Computed values

Crystal, Symmetry, System, Functional, Remark, E_surf [J/m²], observed
CdZnP4, "Pna2_1, orthorhombic", (100) surface plane, DFT-r2SCAN, -, 0.48, -
LiAlSiTe4, "Pm, monoclinic", (102) surface plane, DFT-r2SCAN, may be polar, 0.23, -
Ba4GaAl5MoO16, "I-4m2, tetragonal", (100) surface plane, DFT-PBEsol, -, 1.02, -
LiHg2Cd4Ga, "I4/mcm, tetragonal", (211) surface plane, DFT-r2SCAN, -, 0.49, -
Sc2AsS, "R-3m, rhombohedral", (10-14) surface plane, DFT-r2SCAN, -, 0.66, -
monoclinic vanadium tetrasulfide, -, (011) surface plane, DFT-r2SCAN, -, 0.04, -
Mn3Co8Si5, Pm-3m, (110) surface, DFT-r2SCAN, -, 2.22, -
Zn2BeTe3, "Imm2, orthorhombic", (100) surface plane, DFT-r2SCAN, -, 0.34, -
CaBi2O6, "P-31m, trigonal", (10-12) surface plane, DFT-r2SCAN, -, 0.94, -
perovskite holmium chromite, -, (121) surface plane, r²SCAN+U, -, 1.76, -
LiGa7N7H, "P3m1, trigonal", (0001) surface plane, DFT-r2SCAN, may be polar, 0.62, -
Zr6ON2, "Pnnm, orthorhombic", (001) surface plane, DFT-r2SCAN, -, 1.94, -
V2WO8, Pmmn, (001) surface, r²SCAN+rVV10, may be polar, 1.87, -
Ag3Au3In, "Ama2, orthorhombic", (010) surface plane, DFT-r2SCAN, -, 0.69, -
Ti2GeO6, "Pnnm, orthorhombic", (310) surface plane, DFT-r2SCAN, -, 0.84, -
barium zirconium sulfide, "P6_3/mmc, hexagonal", (10-10) surface plane, r²SCAN+U, -, 0.53, -
AuSbTe, "C2/c, monoclinic", (010) surface plane, r²SCAN+rVV10, -, 0.41, -
Sc2Ru3Si, P63/mmc, (0001) surface, DFT-r2SCAN, -, 1.98, -
K2Cu3Se3, "P6_3/mcm, hexagonal", (11-23) surface plane, r²SCAN+rVV10, -, 0.40, -
Sr2PbNbO6, P21/c, (101) surface, DFT-r2SCAN, perhaps lowered by a distortion, 0.39, -
CsAu, Fm-3m, (311) surface, r²SCAN+rVV10, -, 0.28, -
CsK8Br, I4/mmm, (103) surface, r²SCAN+rVV10, perhaps lowered by a distortion, 0.16, -
ScAu3, "I4/mmm, tetragonal", (101) surface plane, DFT-r2SCAN, -, 1.25, -
ScAlTeO6, P312, (10-10) surface, DFT-r2SCAN, -, 1.51, -
CsLiGa2S2Br4, "P1, triclinic", (1-20) surface plane, DFT-r2SCAN, -, 0.23, -
ZnSc4Ge3O4, "P-4m2, tetragonal", (104) surface plane, DFT-PBEsol, -, 1.10, -
lanthanum metaborate, "R3, rhombohedral", (10-10) surface plane, DFT-r2SCAN, -, 1.20, -
anatase titanium dioxide, "I4_1/amd, tetragonal", (101) surface plane, DFT-r2SCAN, -, 0.67, "TiO2 (anatase, I41/amd): mean surface energy = 0.74 J/m² (anhydrous surface)"
Cs2WO4, C2/m, (40-1) surface, DFT-r2SCAN, -, 0.19, -
ScTe4, P4/mcc, (110) surface, r²SCAN+rVV10, -, 0.29, -
PbGe4Te5, "R3m, rhombohedral", (10-14) surface plane, r²SCAN+rVV10, -, 0.44, -
HgCd3Se4, "Pmn2_1, orthorhombic", (010) surface plane, r²SCAN+rVV10, -, 0.35, -